First-principles data

The reaction Ge-S + H2 → Ge-H + H-S of one molecule with one Ge-S bond in GeS$_2$ glass (at one 2.33 Å bond picked for a low transition state, with the attacked Ge bonded to 4 S, and the leaving S to 3 Ge at angles of 76° and 81° to the bond) was studied in rev-vdW-DF2 on r2SCAN+rVV10 geometries (remark: the same calculation in r2SCAN+rVV10 missed its lab check on reaction energies; a learned potential made the glass), where its reaction energy ΔE referenced to the isolated molecule and the bare glass, negative if favorable equals -0.20 eV.
The recoil ejection of F from the surface of MgO(100) with 2 F substituted for each O at 5.7 per nm², from the bare surface (kick along the outward normal to the F atom, which has 3 F-Mg bonds to the surface and is outermost, 1.41 nm² cell at 0 K, one trajectory after a recoil of 10.26 eV) was studied in r2SCAN molecular dynamics (remark: the fragment may still share charge with the slab where its flight was stopped), where its magnetization integrated over the atomic spheres of the F at 42.89 fs equals 0.00 Bohr magnetons and its magnetization integrated over the atomic spheres of the F at 51.71 fs equals 0.00 Bohr magnetons.
The (V$_{Si}$–Sb$_{Si}$) defect complex in beta-silicon carbide (in the lowest form on its migration path) was studied in DFT (PBEsol) (remark: not checked against measurements), where its lowest principal elastic dipole moment at charge +1 and E$_F$ = E$_v$ (positive sign: defect expands the lattice) equals -19.8 eV, its intermediate principal value of the elastic dipole tensor (positive = expansive) for charge state +1, Fermi level at the VBM equals -1.0 eV and its highest principal component of the elastic dipole tensor, P$_{max}$ (charge state +1, Fermi level at the valence band maximum, positive for expansion of the host) equals 12.2 eV.
the reaction Ni(iPr-amd)2* → Ni(iPr-amd)* + iPr-amd* on Al/Ni-terminated NiAl(110) precovered with 4.9 C2H5 per nm² (1.64 nm² cell, iPr-amd: N,N'-diisopropylacetamidinate) was studied in RPBE//rev-vdW-DF2 (remark: the barrier may be too high, as the path starts above the reactants' lowest state; the reactant is unbound in this method, so this means little), where its activation energy (E$_a$) relative to the adsorbed reactant state equals 4.04 eV.
gaseous VEt4 (name: tetraethylvanadium) was studied in ωB97M-V without VV10//ωB97X-D3(BJ), where its permanent dipole moment (PDM) equals 0.00 D.
Within ωB97M-V//ωB97X-D3(BJ), gaseous Cu(hfac)2 (name: bis(hexafluoroacetylacetonato)copper) is found to have a carbon 2p content of the orbital vacated by vertical electron removal of 52 %, an oxygen 2p content of the orbital vacated by vertical electron removal of 41 % and an rms radius of the orbital vacated by ionization without geometry relaxation of 2.1 Å.
An O atom (bonded to 3 In and 1 Zn; 3.42 Å from the defect) at an O vacancy holding one H (charge -1; as H on metal; the missing O was bonded to 4 In; nearest metals In at 1.7 Å, In at 1.9 Å, In at 2.6 Å, In at 2.6 Å and In at 4.0 Å) in amorphous indium gallium zinc oxide with an atomic ratio of In:Ga:Zn = 10:1:1 was studied in HSE06 on r2SCAN geometries (remark: such values missed their lab check; a learned potential made the glass; it may ionize in a larger cell; metals trap two of the electrons, and in HSE06 such forms are almost never as stable as charge +1), where its C_Q (e²qQ/h) of ¹⁷O equals 3.06 MHz.
an α-In$_2$Se$_3$-type In$_2$Se$_2$Te monolayer ordered Se-In-Te-In-Se upward (relaxed from a polar start, fourfold metal below and sixfold above) was studied in HSE06 on r2SCAN+rVV10 geometries (remark: not checked against measurements; another form is lower than the polar one), where its OOP 2D polarization (positive when pointing up) equals -10.47 pC/m and its electrostatic potential step ΔV (upper minus lower vacuum) equals -1.182 V.